Relaxed structures from a DFT study of As on Al's site at the Al core of the 30° Shockley partial in AlAs (F-43m)

They can include metastable forms and reference structures, such as a clean host or a free molecule. Learned potentials proposed many of the starting structures, and made any amorphous part.

The defect in the perfect supercell (Al287As289), relaxed in r2SCAN:
576
Lattice="20.8685 -19.675 0 20.8685 19.675 0 0 0 16.0646" pbc="T T T"
As 20.869 -17.216 0.001
Al 23.187 -16.397 0.001
As 16.231 -13.935 0.001
As 23.185 -13.938 0.001
Al 18.55 -13.117 0.001
Al 25.504 -13.12 0.001
As 11.593 -10.657 0
As 18.549 -10.658 0
As 25.502 -10.66 0.001
Al 13.912 -9.838 0
Al 20.867 -9.839 0
Al 27.82 -9.841 0.001
As 13.912 -7.379 0
As 20.865 -7.38 0
As 27.801 -7.38 0.01
Al 9.276 -6.559 0
Al 16.23 -6.56 0
Al 23.183 -6.56 0.001
Al 30.114 -6.557 0.02
As 9.276 -4.1 0
As 16.231 -4.101 0
As 23.186 -4.1 0
As 30.14 -4.098 0.001
As 37.103 -4.098 0.001
Al 4.639 -3.28 0
Al 11.594 -3.28 0
Al 18.55 -3.282 0
Al 25.505 -3.28 0.001
Al 32.45 -3.253 0.02
As 4.638 -0.821 0
As 11.594 -0.821 0
As 18.55 -0.823 0
As 25.505 -0.821 0
As 32.455 -0.798 0.011
As 39.421 -0.818 0.001
Al 0.002 0 0.001
Al 6.957 -0.002 0.001
Al 13.913 -0.003 0
Al 20.869 -0.002 0
Al 27.824 0 0.001
Al 34.781 0.004 0.001
As 6.956 2.457 0
As 13.913 2.456 0
As 20.869 2.458 0
As 27.824 2.46 0
As 34.781 2.463 0.001
Al 9.275 3.275 0.001
Al 16.233 3.274 0
Al 23.187 3.278 0
Al 30.142 3.282 0
Al 37.1 3.281 0.001
As 9.274 5.734 0
As 16.233 5.732 0.001
As 23.188 5.737 0
As 30.143 5.741 0
Al 11.593 6.552 0.001
Al 18.551 6.555 0
Al 25.506 6.558 0
Al 32.462 6.559 0
As 11.593 9.012 0.001
As 18.552 9.015 0.001
As 25.507 9.017 0
Al 13.92 9.803 0.011
Al 20.871 9.836 0
Al 27.825 9.838 0
As 20.874 12.296 0.001
As 27.826 12.297 0
Al 16.265 13.119 0.011
Al 23.192 13.116 0
As 23.189 15.575 0
Al 18.555 16.397 0.001
As 13.984 12.245 0.114
Al 19.709 -16.397 2.009
As 19.708 -13.938 2.009
As 26.665 -13.938 2.008
Al 15.071 -13.116 2.009
Al 22.026 -13.119 2.009
As 15.071 -10.657 2.009
As 22.025 -10.66 2.009
As 28.983 -10.659 2.008
Al 10.434 -9.838 2.008
Al 17.39 -9.838 2.008
Al 24.343 -9.84 2.009
As 10.435 -7.378 2.008
As 17.389 -7.379 2.008
As 24.334 -7.381 2.013
As 31.3 -7.38 2.01
Al 12.753 -6.559 2.008
Al 19.707 -6.56 2.008
Al 26.648 -6.559 2.016
Al 33.616 -6.555 2.033
As 5.798 -4.099 2.008
As 12.753 -4.1 2.008
As 19.709 -4.101 2.008
As 26.662 -4.099 2.01
As 33.621 -4.097 2.009
Al 8.117 -3.28 2.008
Al 15.072 -3.281 2.008
Al 22.027 -3.281 2.008
Al 28.98 -3.278 2.01
Al 35.941 -3.278 2.01
As 1.162 -0.82 2.009
As 8.116 -0.821 2.009
As 15.072 -0.822 2.008
As 22.028 -0.822 2.008
As 28.982 -0.818 2.01
As 35.94 -0.82 2.008
Al 3.48 -0.001 2.009
Al 10.435 -0.002 2.009
Al 17.391 -0.004 2.008
Al 24.346 -0.001 2.008
Al 31.296 0.015 2.016
Al 38.26 0 2.008
As 3.479 2.459 2.009
As 10.435 2.456 2.009
As 17.392 2.455 2.008
As 24.347 2.458 2.008
As 31.299 2.471 2.012
As 38.258 2.459 2.008
Al 5.797 3.278 2.008
Al 12.753 3.275 2.009
Al 19.71 3.277 2.008
Al 26.665 3.279 2.008
Al 33.621 3.282 2.009
As 12.754 5.733 2.009
As 19.71 5.736 2.008
As 26.666 5.738 2.008
As 33.621 5.74 2.009
Al 15.078 6.541 2.016
Al 8.115 6.556 2.008
Al 22.029 6.557 2.008
Al 28.983 6.56 2.008
As 15.081 8.997 2.019
As 22.03 9.016 2.008
As 28.984 9.018 2.008
Al 10.433 9.835 2.009
Al 17.394 9.834 2.01
Al 24.348 9.837 2.008
As 17.412 12.294 2.019
As 24.35 12.296 2.008
Al 19.726 13.116 2.015
Al 26.668 13.117 2.008
As 19.714 15.576 2.009
Al 22.031 16.396 2.009
As 20.869 -17.217 4.016
Al 23.187 -16.397 4.016
As 16.23 -13.937 4.016
As 23.187 -13.938 4.016
Al 18.549 -13.118 4.017
Al 25.506 -13.118 4.016
As 11.593 -10.657 4.016
As 18.548 -10.659 4.017
As 25.505 -10.659 4.016
Al 13.912 -9.838 4.016
Al 20.866 -9.839 4.017
Al 27.823 -9.838 4.016
As 13.911 -7.379 4.016
As 20.862 -7.38 4.018
As 27.821 -7.379 4.017
Al 9.277 -6.559 4.016
Al 16.229 -6.56 4.016
Al 23.179 -6.559 4.02
Al 30.139 -6.559 4.018
As 9.276 -4.1 4.016
As 16.231 -4.101 4.016
As 23.185 -4.1 4.017
As 30.142 -4.099 4.016
As 37.101 -4.1 4.016
Al 4.64 -3.279 4.017
Al 11.595 -3.281 4.016
Al 18.549 -3.282 4.016
Al 25.503 -3.279 4.017
Al 32.46 -3.277 4.018
As 4.639 -0.82 4.017
As 11.594 -0.822 4.016
As 18.55 -0.824 4.015
As 25.504 -0.819 4.017
As 32.46 -0.817 4.017
As 39.419 -0.821 4.016
Al 0.001 -0.001 4.016
Al 6.958 -0.001 4.017
Al 13.913 -0.003 4.017
Al 20.868 -0.002 4.016
Al 27.822 0.001 4.017
Al 34.78 0 4.016
As 6.957 2.459 4.016
As 13.913 2.456 4.017
As 20.869 2.457 4.016
As 27.823 2.46 4.017
As 34.78 2.459 4.016
Al 9.276 3.278 4.016
Al 16.234 3.27 4.019
Al 23.187 3.278 4.016
Al 30.14 3.285 4.019
Al 37.099 3.278 4.016
As 9.275 5.737 4.016
As 16.237 5.727 4.022
As 23.188 5.737 4.016
As 30.141 5.743 4.018
Al 11.595 6.556 4.016
Al 18.553 6.554 4.017
Al 25.506 6.558 4.016
Al 32.461 6.559 4.017
As 11.594 9.016 4.016
As 18.554 9.014 4.018
As 25.507 9.017 4.016
Al 13.914 9.833 4.017
Al 20.872 9.835 4.017
Al 27.825 9.838 4.016
As 13.915 12.294 4.027
As 20.881 12.294 4.022
As 27.828 12.297 4.016
Al 16.235 13.115 4.017
Al 23.196 13.116 4.019
As 23.19 15.576 4.017
Al 18.552 16.395 4.016
Al 19.709 -16.397 6.024
As 19.708 -13.938 6.024
As 26.665 -13.937 6.024
Al 15.071 -13.117 6.024
Al 22.027 -13.118 6.024
As 15.07 -10.658 6.024
As 22.026 -10.659 6.024
As 28.984 -10.658 6.024
Al 10.434 -9.837 6.024
Al 17.389 -9.839 6.024
Al 24.345 -9.839 6.024
As 10.435 -7.378 6.024
As 17.386 -7.38 6.024
As 24.343 -7.379 6.024
As 31.301 -7.379 6.024
Al 12.753 -6.559 6.024
Al 19.703 -6.56 6.024
Al 26.662 -6.559 6.024
Al 33.621 -6.559 6.024
As 5.799 -4.099 6.024
As 12.753 -4.1 6.024
As 19.707 -4.101 6.024
As 26.663 -4.099 6.024
As 33.62 -4.099 6.024
Al 8.118 -3.279 6.024
Al 15.072 -3.282 6.024
Al 22.025 -3.28 6.024
Al 28.982 -3.279 6.024
Al 35.94 -3.28 6.024
As 1.16 -0.821 6.024
As 8.117 -0.82 6.024
As 15.072 -0.823 6.024
As 22.026 -0.821 6.024
As 28.982 -0.82 6.024
As 35.94 -0.82 6.024
Al 3.479 -0.001 6.024
Al 10.435 -0.001 6.024
Al 17.392 -0.007 6.024
Al 24.344 0 6.024
Al 31.301 0.002 6.024
Al 38.259 -0.001 6.024
As 3.479 2.459 6.024
As 10.435 2.458 6.024
As 17.395 2.45 6.024
As 24.346 2.459 6.024
As 31.301 2.461 6.024
As 38.258 2.458 6.024
Al 5.797 3.278 6.024
Al 12.754 3.277 6.024
Al 19.711 3.275 6.024
Al 26.664 3.28 6.024
Al 33.62 3.279 6.024
As 12.754 5.736 6.024
As 19.713 5.735 6.024
As 26.665 5.739 6.024
As 33.62 5.738 6.024
Al 8.116 6.557 6.024
Al 15.074 6.553 6.024
Al 22.03 6.556 6.024
Al 28.982 6.563 6.025
As 15.074 9.013 6.024
As 22.032 9.015 6.024
As 28.983 9.021 6.024
Al 10.434 9.837 6.024
Al 17.393 9.835 6.024
Al 24.35 9.836 6.024
As 17.395 12.295 6.024
As 24.356 12.296 6.024
Al 19.714 13.115 6.024
Al 26.672 13.117 6.025
As 19.711 15.575 6.024
Al 22.03 16.395 6.024
As 20.869 -17.217 8.032
Al 23.187 -16.397 8.032
As 16.23 -13.937 8.032
As 23.187 -13.938 8.033
Al 18.549 -13.118 8.032
Al 25.505 -13.118 8.032
As 11.593 -10.657 8.032
As 18.548 -10.659 8.032
As 25.505 -10.659 8.032
Al 13.912 -9.838 8.032
Al 20.866 -9.839 8.032
Al 27.823 -9.838 8.032
As 13.911 -7.379 8.033
As 20.862 -7.38 8.031
As 27.821 -7.379 8.031
Al 9.277 -6.559 8.033
Al 16.229 -6.56 8.033
Al 23.179 -6.559 8.029
Al 30.139 -6.559 8.03
As 9.276 -4.1 8.033
As 16.231 -4.101 8.033
As 23.185 -4.1 8.032
As 30.142 -4.099 8.032
As 37.101 -4.1 8.032
Al 4.64 -3.279 8.032
Al 11.595 -3.281 8.033
Al 18.549 -3.282 8.033
Al 25.503 -3.279 8.031
Al 32.46 -3.277 8.031
As 4.639 -0.82 8.032
As 11.594 -0.822 8.032
As 18.55 -0.824 8.034
As 25.504 -0.819 8.031
As 32.46 -0.817 8.032
As 39.419 -0.821 8.032
Al 0.001 -0.001 8.032
Al 6.958 -0.001 8.032
Al 13.913 -0.003 8.032
Al 20.868 -0.002 8.033
Al 27.822 0.001 8.031
Al 34.78 0 8.032
As 6.957 2.459 8.032
As 13.913 2.456 8.032
As 20.869 2.457 8.033
As 27.823 2.46 8.032
As 34.78 2.459 8.032
Al 9.276 3.278 8.032
Al 16.234 3.27 8.03
Al 23.187 3.278 8.033
Al 30.14 3.285 8.029
Al 37.099 3.278 8.032
As 9.275 5.737 8.032
As 16.237 5.727 8.027
As 23.188 5.737 8.033
As 30.142 5.743 8.031
Al 11.595 6.556 8.032
Al 18.553 6.554 8.031
Al 25.506 6.558 8.033
Al 32.461 6.559 8.032
As 11.594 9.016 8.032
As 18.554 9.014 8.031
As 25.507 9.017 8.033
Al 13.914 9.833 8.032
Al 20.872 9.835 8.031
Al 27.825 9.838 8.033
As 13.916 12.294 8.022
As 20.881 12.294 8.027
As 27.828 12.297 8.034
Al 16.235 13.115 8.032
Al 23.196 13.116 8.03
As 23.19 15.576 8.032
Al 18.552 16.395 8.032
Al 19.709 -16.397 10.04
As 19.708 -13.938 10.04
As 26.665 -13.938 10.04
Al 15.071 -13.116 10.04
Al 22.026 -13.119 10.04
As 15.071 -10.657 10.04
As 22.025 -10.66 10.04
As 28.983 -10.659 10.04
Al 10.434 -9.838 10.041
Al 17.39 -9.838 10.04
Al 24.343 -9.84 10.04
As 10.435 -7.378 10.041
As 17.389 -7.379 10.04
As 24.334 -7.381 10.036
As 31.3 -7.38 10.039
Al 12.753 -6.559 10.041
Al 19.707 -6.56 10.041
Al 26.648 -6.559 10.032
Al 33.616 -6.555 10.015
As 5.798 -4.099 10.041
As 12.753 -4.1 10.041
As 19.709 -4.101 10.041
As 26.662 -4.099 10.038
As 33.621 -4.097 10.039
Al 8.117 -3.28 10.04
Al 15.072 -3.281 10.041
Al 22.027 -3.281 10.04
Al 28.98 -3.277 10.038
Al 35.941 -3.278 10.039
As 1.162 -0.82 10.04
As 8.116 -0.821 10.04
As 15.072 -0.822 10.041
As 22.028 -0.822 10.041
As 28.982 -0.818 10.039
As 35.94 -0.82 10.04
Al 3.48 -0.001 10.04
Al 10.435 -0.002 10.04
Al 17.391 -0.004 10.041
Al 24.346 -0.001 10.041
Al 31.297 0.015 10.033
Al 38.26 0 10.041
As 3.479 2.459 10.04
As 10.435 2.456 10.04
As 17.392 2.455 10.041
As 24.347 2.458 10.041
As 31.299 2.471 10.036
As 38.258 2.459 10.04
Al 5.797 3.278 10.04
Al 12.753 3.275 10.04
Al 19.71 3.277 10.041
Al 26.665 3.279 10.04
Al 33.621 3.282 10.039
As 12.754 5.733 10.04
As 19.71 5.736 10.041
As 26.666 5.738 10.041
As 33.621 5.74 10.04
Al 15.078 6.541 10.033
Al 8.115 6.556 10.04
Al 22.029 6.557 10.041
Al 28.983 6.56 10.041
As 15.081 8.997 10.029
As 22.03 9.016 10.041
As 28.984 9.018 10.041
Al 10.433 9.835 10.039
Al 17.394 9.834 10.039
Al 24.348 9.837 10.041
As 17.412 12.294 10.03
As 24.35 12.296 10.041
Al 19.726 13.116 10.033
Al 26.668 13.117 10.041
As 19.714 15.576 10.039
Al 22.031 16.396 10.04
As 13.984 12.245 11.934
As 20.869 -17.216 12.048
Al 23.187 -16.397 12.048
As 16.231 -13.935 12.048
As 23.185 -13.938 12.048
Al 18.55 -13.117 12.048
Al 25.504 -13.12 12.048
As 11.593 -10.657 12.049
As 18.549 -10.658 12.048
As 25.502 -10.66 12.048
Al 13.912 -9.838 12.049
Al 20.867 -9.839 12.048
Al 27.82 -9.841 12.047
As 13.912 -7.379 12.049
As 20.865 -7.38 12.049
As 27.801 -7.38 12.038
Al 9.276 -6.559 12.049
Al 16.23 -6.56 12.049
Al 23.183 -6.56 12.048
Al 30.114 -6.556 12.028
As 9.276 -4.1 12.049
As 16.231 -4.101 12.049
As 23.186 -4.1 12.049
As 30.14 -4.098 12.047
As 37.103 -4.098 12.047
Al 4.639 -3.28 12.049
Al 11.594 -3.28 12.049
Al 18.55 -3.282 12.049
Al 25.504 -3.28 12.048
Al 32.45 -3.253 12.028
As 4.638 -0.821 12.048
As 11.594 -0.821 12.048
As 18.55 -0.823 12.049
As 25.505 -0.821 12.048
As 32.455 -0.798 12.039
As 39.421 -0.818 12.048
Al 0.002 0 12.048
Al 6.957 -0.002 12.048
Al 13.913 -0.003 12.049
Al 20.869 -0.002 12.049
Al 27.824 0 12.048
Al 34.781 0.004 12.047
As 6.956 2.457 12.048
As 13.913 2.456 12.049
As 20.869 2.458 12.049
As 27.824 2.46 12.048
As 34.781 2.463 12.048
Al 9.275 3.275 12.048
Al 16.233 3.274 12.049
Al 23.187 3.278 12.049
Al 30.142 3.282 12.048
Al 37.1 3.281 12.048
As 9.274 5.734 12.048
As 16.233 5.732 12.048
As 23.188 5.737 12.049
As 30.143 5.741 12.049
Al 11.593 6.552 12.047
Al 18.551 6.555 12.048
Al 25.506 6.558 12.049
Al 32.462 6.559 12.048
As 11.593 9.012 12.047
As 18.552 9.015 12.048
As 25.507 9.017 12.049
Al 13.92 9.803 12.037
Al 20.871 9.836 12.048
Al 27.825 9.838 12.049
As 20.874 12.296 12.048
As 27.826 12.297 12.049
Al 16.265 13.119 12.038
Al 23.192 13.116 12.049
As 23.189 15.575 12.048
Al 18.555 16.397 12.047
Al 19.714 -16.391 14.057
As 19.71 -13.933 14.057
As 26.656 -13.947 14.057
Al 15.071 -13.116 14.057
Al 22.029 -13.116 14.057
As 15.071 -10.658 14.057
As 22.027 -10.658 14.057
As 28.967 -10.679 14.056
Al 10.434 -9.838 14.057
Al 17.39 -9.838 14.057
Al 24.345 -9.838 14.057
As 10.435 -7.378 14.057
As 17.389 -7.379 14.057
As 24.342 -7.379 14.057
As 31.158 -7.432 14.056
Al 12.753 -6.559 14.057
Al 19.707 -6.56 14.057
Al 26.66 -6.559 14.056
As 33.619 -6.559 14.056
As 5.798 -4.099 14.057
As 12.753 -4.1 14.057
As 19.709 -4.101 14.057
As 26.664 -4.1 14.056
As 33.623 -3.947 14.056
Al 8.117 -3.28 14.057
Al 15.072 -3.281 14.057
Al 22.027 -3.281 14.057
Al 28.981 -3.278 14.056
Al 35.966 -3.253 14.057
As 1.159 -0.822 14.057
As 8.116 -0.821 14.057
As 15.072 -0.822 14.057
As 22.028 -0.821 14.057
As 28.983 -0.819 14.056
As 35.953 -0.798 14.056
Al 3.478 -0.004 14.057
Al 10.435 -0.002 14.057
Al 17.391 -0.004 14.057
Al 24.346 -0.001 14.057
Al 31.301 0.005 14.057
Al 38.27 0.014 14.057
As 3.475 2.455 14.057
As 10.435 2.457 14.057
As 17.392 2.455 14.057
As 24.347 2.458 14.057
As 31.301 2.463 14.057
As 38.264 2.47 14.057
Al 5.793 3.271 14.057
Al 12.754 3.276 14.057
Al 19.71 3.277 14.057
Al 26.665 3.279 14.057
Al 33.621 3.28 14.057
As 12.754 5.735 14.057
As 19.71 5.736 14.057
As 26.665 5.738 14.057
As 33.621 5.739 14.057
Al 8.105 6.541 14.056
Al 15.074 6.551 14.057
Al 22.029 6.557 14.057
Al 28.983 6.56 14.057
As 15.075 9.011 14.057
As 22.029 9.016 14.057
As 28.984 9.018 14.057
Al 10.417 9.803 14.056
Al 17.394 9.834 14.057
Al 24.348 9.837 14.057
As 17.398 12.294 14.057
As 24.35 12.296 14.057
Al 19.716 13.115 14.056
Al 26.668 13.116 14.057
As 19.711 15.575 14.057
Al 22.03 16.394 14.057
